At the GGA-PBEsol level, the neutral v_Si defect (site 6 of 9) in Ge5Si9 (space group P1, #1) (Ge-rich environment, 28 atoms per supercell) (remark: doubtful: it includes the strain energy of another functional's geometry) shows an E_f of 3.04 eV.

According to PET-OMAD-S (machine-learned potential), the neutral v_S defect in Cd3SSeTe (space group P3m1, #156) (24-atom cell, chemical potentials of the pure elements) has an E_f of 2.60 eV.

According to r2SCAN meta-GGA, the neutral Va_H defect in V2H (space group I41/amd, #141) (V-rich environment, 24 atoms per supercell) has an E_f of 0.15 eV.

According to MACE-MPA-0 (machine-learned potential), the neutral v_N defect in Ta2NbN3 (space group P-6, #174) (36-atom cell, chemical potentials of the pure elements) has an E_f of 2.17 eV.

According to GGA-PBEsol, a neutral P vacancy (site 2 of 2) in In4P3As (space group I-42m) (32-atom cell, from the pure elements) (remark: doubtful) has an E_f of 2.43 eV.

According to PBE+D3(BJ), the neutral Te_In defect (site 1 of 4) in In4Te2SeS (space group P3m1, #156) (32-atom cell, chemical potentials of the pure elements) has an E_f of 2.10 eV.

According to WC, the neutral v_Rh defect in Al2Rh (space group P4/mmm, #123) (Al-rich environment, 24 atoms per supercell) has an E_f of 0.73 eV.

According to MS2, the neutral As_P defect (site 3 of 3) in Ga6P5As (space group Pmm2, #25) (24-atom cell, chemical potentials of the pure elements) (remark: doubtful: it includes the strain energy of another functional's geometry) has an E_f of 0.14 eV.

According to GGA-PBEsol, the neutral Se_i defect in Sn3SSeTe (space group P3m1, #156) (24-atom cell, chemical potentials of the pure elements) has an E_f of 2.22 eV.

According to DFT-LDA, the neutral v_Ir defect in Cu3Au-type HfIr3 (Hf-rich environment, 32 atoms per supercell) (remark: doubtful: it includes the strain energy of another functional's geometry) has an E_f of 2.57 eV.

At the SevenNet-0 (machine-learned potential) level, a neutral Ge vacancy (site 6 of 7) in Ge7Si (space group Pmn21) (32-atom cell, Ge-rich) shows an E_f of 1.16 eV.

According to SevenNet-l3i5 (machine-learned potential), the neutral P_Ni defect (11-fold site) in Fe2P-type Ni2P (Ni-rich environment, 27 atoms per supercell) has an E_f of 3.58 eV.